With r2SCAN+rVV10//rev-vdW-DF2, we obtain for the dissociation of adsorbed cyclo[C(CH₂CH₃)CHCH(O)CHCH] into adsorbed EtCp and adsorbed O on the Ru(10-11) surface (remark: not checked against measurements) an energy change of the surface reaction, each species adsorbed on its own of -1.32 eV.
Calculations on the surface reaction AlClI_ads → AlI_ads + Cl_ads on NiAl(110), Al/Ni termination with r2SCAN+rVV10//rev-vdW-DF2 (remark: this method puts whole depositions too far uphill) yield an energy change of the surface reaction, each species adsorbed on its own of 0.36 eV.
With optB88-vdW//r2SCAN+rVV10, we obtain for the reaction Ru(dmbd)(CO)3 → Ru(CO)3* + dmbd* (Ru(dmbd)(CO)3 = tricarbonyl(2,3-dimethylbutadiene)ruthenium) at a full inhibitor layer of trimethoxy(propyl)silane (bound by Si(nPr)(OMe)3 → SiC5H13O2* + CH3O*; 1.7 per nm²), less one molecule per cell, on bare TiN(100) (1.78 nm² cell) (remark: not checked against measurements; its electronic state is in doubt) an energy change of reaction from isolated reactants to adsorbed products of -2.02 eV.
Calculations on the reaction CH3NCH2* + O* → CH3NCH* + OH* on Mo(321) with r2SCAN+rVV10//rev-vdW-DF2 (remark: not checked against measurements) yield an energy change of the surface reaction, each species adsorbed on its own of 0.28 eV.
With RPBE//rev-vdW-DF2, we obtain for the reaction HCN* → CH* + N* on W(110) (remark: not checked against measurements) an energy change of the surface reaction, each species adsorbed on its own of -0.83 eV.
Calculations on the reaction Cl* + H* → HCl(g) (recombinative desorption) at neighbouring atoms of two dimers in one row (Si-Cl and Si-H) on otherwise clean silicon(001)-2×1 with one gallium atom in the nearest like top site not bonded to the site (A = 2.36 nm² per surface cell) with HSE06-D3(BJ)//r2SCAN+rVV10 (remark: not checked against measurements) yield a ΔE to the non-interacting products (reaction energy) of 2.70 eV, an energy change of reaction up to the adsorbed products of 2.27 eV and an energy required to desorb the gaseous product of 0.44 eV.
With optB88-vdW//rev-vdW-DF2, we obtain for Rh(CH₃)(PF₃)₂* + H* → Rh(PF₃)₂* + CH₄* on RhAl(110) (Al/Rh termination) (remark: this method puts whole depositions too far uphill) an energy change of the surface reaction, each species adsorbed on its own of -0.84 eV.
With rev-vdW-DF2, we obtain for the reaction Ir(EtCp)(CO)2* + O* → Ir(CO)2* + cyclo[C(CH2CH3)(O)CHCHCHCH]* on Ir(111) (remark: this method puts whole depositions too far uphill) an energy change of the surface reaction, each species adsorbed on its own of 0.21 eV.
Calculations on the reaction MoF6 → MoF5* + F* (opening one of the surface's Si-N bonds) on amorphous Si₃N₄ with surface densities of 4.3 NH₂ and 4.3 NH per nm² (A = 1.16 nm² per cell) with HSE06-D3(BJ)//r2SCAN+rVV10 (remark: not checked against measurements; its edge-sharing tetrahedra may be unusually reactive; one patch of a glass that a learned potential made; the slab has a lower form) yield an energy change of reaction from isolated reactants to adsorbed products of -1.87 eV.
With ωB97M-V//r2SCAN+rVV10 with a CCSD(T) cluster correction, we obtain for the reaction O-H* + (O)2AlCl* → (O)3Al* + HCl (later ligand exchange; following O-H* + AlCl3 → O-AlCl2* + HCl and then O-H* + O-AlCl2* → (O)2AlCl* + HCl; the grafted Al is bonded to two O and one OH of the surface) on amorphous SiO2 with 4.1 OH per nm² (1.45 nm² cell) (remark: not checked against measurements; one patch of a glass that a learned potential made) a ΔE to the non-interacting products (reaction energy) of 1.43 eV, an energy change of reaction up to the adsorbed products of 1.02 eV and an energy required to desorb the gaseous product of 0.40 eV.
Calculations on cleavage of SiClCH₂CHCH₂* into CH₂CHCH₂* and SiCl* on PtSi(011) terminated by Si (axis convention b < a < c) with RPBE//rev-vdW-DF2 (remark: not checked against measurements) yield an energy change of the surface reaction, each species adsorbed on its own of 0.27 eV.
Calculations on the elementary step SiCl₂F₂* → SiCl₂F* + F* over the silicon-terminated (021) facet of C49-phase TiSi₂ (axis convention a < c < b) with RPBE//rev-vdW-DF2 (remark: not checked against measurements) yield an energy change of the surface reaction, each species adsorbed on its own of -0.12 eV.
With ωB97M-V//r2SCAN+rVV10, we obtain for the reaction OH* + MeSO3H → O3SMe* + H2O (surface group's replacement) on hydroxylated wurtzite ZnO(0001), with 5.6 bridging OH per nm² (1.08 nm² cell) (remark: not checked against measurements; the polar slab has an unscreened field) a best-site reaction energy including product desorption, from separated reactants to separated products (best of the sites found) of -1.84 eV.
Calculations on the dissociation of CuO(Me-amd)* into Cu(Me-amd)* and O* on the Cu(111) surface (Me-amd: N,N'-dimethylacetamidinate) with rev-vdW-DF2 (remark: this method puts whole depositions too far uphill) yield an energy change of the surface reaction, each species adsorbed on its own of 0.56 eV.
With rev-vdW-DF2, we obtain for AlCl* → Al* + Cl* on CoAl(110) (Al/Co termination) (remark: this method puts whole depositions too far uphill) an energy change of the surface reaction, each species adsorbed on its own of 0.50 eV.
With RPBE//rev-vdW-DF2, we obtain for RuF₂(ads) → RuF(ads) + F(ads) on Al-terminated RuAl(100) (remark: this method puts whole depositions too far uphill) an energy change of the surface reaction, each species adsorbed on its own of -0.69 eV.
Calculations on the etch step *Sr + *OH + HCl(g) + H2O(g) → *Sr-Cl + H2O(g) + H2O(g) (HCl turning OH into H2O, with H2O as the proton's relay, with its Cl going to Sr) on hydroxylated tetragonal SrTiO3(001), SrO-ended, with 3.3 OH that bridge two Sr and 3.3 lattice OH per nm² (surface area of 1.21 nm² per cell) with ωB97M-V//r2SCAN+rVV10 (remark: not checked against measurements; the surface is metastable, as it has a lower form) yield an overall reaction energy, separated reactants to separated products of -1.15 eV.
With RPBE//r2SCAN+rVV10, we obtain for the reaction Al(CH3)3(g) → Al(CH3)2* + CH3* (dissociative adsorption; Al(CH3)2 goes to the N atom and CH3 to the Ga atom) at two bonded surface atoms (bare Ga and bare N) on clean GaN(10-10) (1.32 nm² cell) (remark: not checked against measurements) a reaction energy from separated reactants to product of -1.53 eV.
With optB88-vdW//rev-vdW-DF2, we obtain for the CH₂CO + O → CHCO + OH reaction with all species adsorbed on Ni(111) (remark: not checked against measurements) an energy change of the surface reaction, each species adsorbed on its own of -0.14 eV.
Calculations on N₂* dissociation into 2 N* on the Co/Si-terminated CoSi(100) surface with RPBE//rev-vdW-DF2 (remark: not checked against measurements) yield an energy change of the surface reaction, each species adsorbed on its own of 1.34 eV.
Calculations on the surface reaction CH₂N(a) → HCN(a) + H(a) on the N termination of ε-TaN(10-11) with RPBE//rev-vdW-DF2 (remark: not checked against measurements) yield an energy change of the surface reaction, each species adsorbed on its own of -0.68 eV.
With r2SCAN+rVV10//rev-vdW-DF2, we obtain for SiHBr* dissociation to SiH* and Br* on Mo/Si-terminated t-MoSi₂(110) (remark: not checked against measurements) an energy change of the surface reaction, each species adsorbed on its own of -0.41 eV.
With r2SCAN+rVV10, we obtain for the reaction MoO2Cl2 → MoO2Cl* + Cl* at a full inhibitor layer of acetic acid (bound by AcOH + OH* → C2H3O2* + H2O; 5.7 per nm²) on wz-CoO(0001) with 5.7 bridging OH nm⁻², as a model of the native oxide on cobalt (A = 1.40 nm² per cell) (remark: not checked against measurements; other bonds change too) an energy change of reaction from isolated reactants to adsorbed products of 0.16 eV.
With ωB97M-V//r2SCAN+rVV10, we obtain for the etch step *TiF + *O + HF(g) + H2O(g) → *TiF-F + *O-H + H2O(g) (HF splitting its H-F bond over TiF and O, with H2O as the proton's relay) on fluorinated anatase TiO2(001), with 4.7 terminal F per nm² (surface area of 1.28 nm² per cell) (remark: not checked against measurements) an overall reaction energy, separated reactants to separated products of -1.00 eV, an energy of the adsorbed products relative to the separated reactants, before desorption of -1.68 eV and an E_des(product) of 0.68 eV.
With ωB97M-V//r2SCAN+rVV10, we obtain for the reaction O-H* + HfI4 → O-HfI3* + HI on hydroxylated monoclinic ZrO2(-111), with 4.5 bridging OH per nm² (1.33 nm² cell) (remark: not checked against measurements; other bonds change too) an energy change of reaction from isolated reactants to adsorbed products of -2.41 eV, an overall reaction energy, separated reactants to separated products of -1.87 eV and an energy of desorption of the volatile product of 0.54 eV.
Calculations on the reaction O-H* + HfCl4 → O-HfCl3* + HCl at a full inhibitor layer of (dimethylamino)trimethylsilane (bound by SiMe3(NMe2) + H* → SiC3H9* + C2H7N; 2.5 per nm²), less one molecule per cell, on NH₂/OH/NH-terminated amorphous Si₂N₂O (1.7, 3.4 and 3.4 groups/nm², respectively) (A = 1.18 nm² per cell) with r2SCAN+rVV10 (remark: not checked against measurements; its edge-sharing tetrahedra may be unusually reactive; one patch of a glass that a learned potential made; the slab has a lower form) yield an energy change of reaction from isolated reactants to adsorbed products of -0.53 eV and an overall reaction energy, separated reactants to separated products of -0.41 eV.
Calculations on the etch step (*Si)2(*SiCl)Si• + CCl4(g) → (*Si)2(*SiCl)SiCl + CCl3(g) (the dangling bond taking Cl from CCl4) on Cl-terminated Si(100)-(2×1) (one Cl per dimer atom) (simulation cell of 1.18 nm²) with HSE06-D3(BJ)//r2SCAN+rVV10 with a ωB97M-V cluster correction (remark: not checked against measurements) yield an overall reaction energy (isolated reactants to isolated products) of -1.33 eV, a reaction energy ΔE_r (free reactants to adsorbed products, desorption excluded) of -1.60 eV and an E_des of the gaseous product of 0.27 eV.
With HSE06-D3(BJ)//r2SCAN+rVV10, we obtain for the etch step COF2(g) → COF (on 1 Ga and 1 O) + F (on 2 Zn) (COF2 breaking its C-F bond) on bare surface of noncrystalline InGaZnO₄ (simulation cell of 1.16 nm²) (remark: not checked against measurements; one patch of a glass that a learned potential made) a product energy relative to the separated reactants of -1.68 eV.
With rev-vdW-DF2, we obtain for scission of CNH* into CN* and H* on γ-TiAl(110) terminated by Al (remark: not checked against measurements) an energy change of the surface reaction, each species adsorbed on its own of -0.38 eV.
Calculations on the reaction O-H* + butanal → O-(butanal·H)* on amorphous Al2O3 with 7.2 OH per nm² (1.11 nm² cell) with rev-vdW-DF2//r2SCAN+rVV10 (remark: not checked against measurements; includes a surface proton's move; one patch of a glass that a learned potential made; other bonds change too; the slab has a lower form) yield an energy change of reaction from isolated reactants to adsorbed products of -0.20 eV.
With optB88-vdW//rev-vdW-DF2, we obtain for the reaction Al(dmap)Cl* → Al(dmap)* + Cl* on Al-terminated θ-CuAl2(001) (dmap: 1-dimethylamino-2-propoxide) (remark: this method puts whole depositions too far uphill) an energy change of the surface reaction, each species adsorbed on its own of 0.43 eV.
Calculations on the reaction Si-H* + MoOCl4 → Si-MoOCl3* + HCl on 4H-SiC(0001), with one H on each top Si atom (0.98 nm² cell) with r2SCAN+rVV10 (remark: not checked against measurements; on the hexagonally stacked one of this polytype's two terraces; the product isn't quite the equation's) yield an overall reaction energy, separated reactants to separated products of 1.84 eV.